When MgNiCuZn (F-43m) (at 10 GPa) is calculated with PET-OMat-S (machine-learned potential) (remark: without LO-TO splitting), the highest phonon wavenumber at q = 0 (without LO–TO splitting) is 338 cm-1.

When In3AlN4 (Cm) is calculated with SCAN0, the calculated bandgap energy is 1.88 eV.

We ran DFT-r2SCAN on In$_{2}$Ga$_{2}$P$_{3}$Sb (Cmm2) and found that its mean atomic volume is 25.0 A^3/atom.

We ran DFT-HSE06 on AgGa$_{3}$As$_{2}$Se$_{2}$ (P-4m2) (on the lattice of AgAl3As2Se2) and found that its calculated lowest direct bandgap is 1.004 eV.

When fluorite-type FeSi$_{2}$ (+3.6% biaxial strain in the (001) plane, other dimensions held) is calculated with DFT-HSE06 (remark: doubtful: differences from other cells or methods may come from unequal k-meshes, smearings or other settings), the min. optical phonon freq. at Γ (imag. as negative) is 203.7 cm-1.

When TiMn$_{2}$Ga (Fm-3m) is calculated with DFT-PBEsol (remark: doubtful), the min. optical phonon freq. at Γ (imag. as negative) is 215.2 cm-1.

When TiCo$_{2}$Al$_{2}$ (I4/mmm) (at 4 GPa) is calculated with MACE-MPA-0 (machine-learned potential) (remark: doubtful: it relaxed to a cell whose proportions differ from the given one's by over 8%), the min. optical phonon freq. at Γ (imag. as negative) is 172.9 cm-1.

When Sn2Ge3SiN8 (R3m) (+1.5% uniaxial strain along [0001]) is calculated with DFT-r2SCAN, the mean ε$_{trans}$ is -0.254 %.

When In$_{4}$Ga$_{3}$P$_{3}$As$_{4}$ (R3m) (-1.5% uniaxial strain along [0001]) is calculated with DFT-r2SCAN (remark: without LO-TO splitting), the highest phonon wavenumber at q = 0 (without LO–TO splitting) is 369 cm-1.

We ran DFT-HSE06 on BaAg$_{2}$Al (R-3m) and found that its min. optical phonon freq. at Γ (imag. as negative) is 54.64 cm-1.

When TiNb$_{2}$Co$_{6}$Ga$_{3}$ (Immm) is calculated with r2SCAN+rVV10 (remark: doubtful: it includes the strain energy of another functional's geometry), the energy of mixing ΔE$_{mix}$ (reference states: TiCo$_{2}$Ga and NbCo$_{2}$Ga, both in space group Fm-3m) is 3.924 meV per atom.

We ran PBEsol+DMFT on ilmenite LiNbO$_{3}$ and found that its maximum long-time d-shell magnetic moment in the paramagnetic phase is 0.000 μ_B and its instantaneous d-shell moment (maximum over sites) is 1.366 μ_B.

We ran DFT-HSE06 on MgSbSe$_{2}$Br (C2/m) and found that its calculated bandgap energy is 2.22 eV.

When Sb$_{2}$Te$_{2}$Se (Immm) is calculated with DFT-PBEsol, the enthalpy of formation is -0.10 eV per atom.

When Ta2V2Si4SbP3 (I4mm) is calculated with DFT-r2SCAN, the mean atomic volume is 15.0 A^3/atom.

We ran PET-OMAD-S (machine-learned potential) on 2H-GeC and found that its mean atomic volume is 11.9 A^3/atom.